| compound | symmetry | case | experimental value | method | remark | result |
|---|---|---|---|---|---|---|
| Nb4Mn3Fe | Im-3m | (211) surface plane | - | r²SCAN | - | work function φ 4.0 eV |
| PdPtSb2Se2 | P21 | (100) surface plane, slab: large | - | r²SCAN | - | hydrogen adsorption energy calculated with the r²SCAN functional -0.08 eV; r²SCAN adsorption energy of OOH 4.15 eV; r2SCAN adsorption energy of H relative to that of OOH -4.23 eV |
| Sr9Sn3O2 | P-3m1 | (10-10) surface plane | - | r²SCAN | - | specific surface energy 0.6 J/m2 |
| H8Si9C4O15F6 | P1 | - | - | G0W0 with the Bethe-Salpeter equation (from r2SCAN) | - | calculated G0W0+BSE optical gap 6.86 eV; lowest direct exciton energy (G0W0+BSE) 6.86 eV; calculated exciton binding energy included in the optical gap 0.75 eV |
| Sc6Ni13Pt3Si7 | R3m | - | - | r²SCAN | - | cell volume per atom 13 Å^3/atom |
| Ag2PbMgS4 | I-4 | - | - | r2SCAN+rVV10 | - | cell volume per atom 24 Å^3/atom |
| Ba10La2Cu3O6N6 | Immm | - | - | r²SCAN | the magnetic order is undecided | largest atom-resolved magnetic moment 0.14 μ_B; magnetisation μ_0M 0.02 T; absolute spin polarisation at the Fermi level 95 % |
| Zn5In2Sn5N12 | Cm | O on N's site | - | a hydrogen-like model (on r2SCAN+rVV10's band mass) | a hydrogen-like estimate | dopant donor level below the CBM 0.01 eV; distance of the deepest charge transition level from the closer band edge 0.01 eV |
| RbSr2GdSn12O16 | P3 | - | - | r2SCANh | - | cell volume per atom 19 Å^3/atom |
| Ba2MoO5 | Pna21 | - | - | r2SCAN+U | - | K_0 68 GPa |
| Ba2CaB2N4 | R-3m | - | - | r2SCAN+rVV10 | - | cell volume per atom 17 Å^3/atom |
| C2F4 | P21/c | - | - | r2SCAN+rVV10 | - | net magnetization 0.0 μB/atom |
| CuHgBeAlTe4 | P2221 | - | - | r2SCAN+rVV10 | - | elastic shear modulus 25 GPa; modulus of elasticity 64 GPa |
| YScS3 | Pnma | - | - | evGW0 | - | calculated electronic band gap 3.5 eV |
| OI-TiO2 | Pbca | - | band gap = 3.23 eV (brookite) | HSE | - | calculated electronic band gap 3.8 eV |
| Ca15YBiSi7O32 | Pm | - | - | a learned potential, on a structure that the potential relaxed and DFT didn't | - | mean atomic volume of the structure optimised with a machine-learned potential and not with DFT 13.84 Å^3/atom; MLFF formation energy E_form of the MLFF-optimised structure without DFT re-optimisation -3.342 eV atom⁻¹; ΔE_MLIP vs. competing phases (MLIP-relaxed, not DFT-relaxed) 31 meV per atom |